Simulation summary

* amorphous InGaZnO4 (cooled at 3 K/ps), O atom (bonded to 2 In, 1 Ga and 1 Zn at 1.85 to 2.26 Å), defect-free, quenched sample 1: r²SCAN (remark: such values missed their lab check; a learned potential made the glass) electric quadrupole coupling constant C_Q of the O-17 nucleus -3.86 MHz, asymmetry parameter of the nuclear quadrupole interaction 0.38
* amorphous In-Ga-Zn oxide (In:Ga:Zn = 1:1:2), O atom (bonded to 2 In and 1 Ga; to 3 In and 1 Ga without the defect; 3.40 Å from the defect) at an O vacancy (charge 0; the missing O was bonded to 3 In and 1 Zn; nearest metals In at 1.8 Å, Zn at 1.8 Å, In at 2.2 Å, In at 2.9 Å and Zn at 3.7 Å): LAK on r²SCAN geometries (remark: such values missed their lab check; a learned potential made the glass) electric quadrupole coupling constant C_Q of the O-17 nucleus 2.02 MHz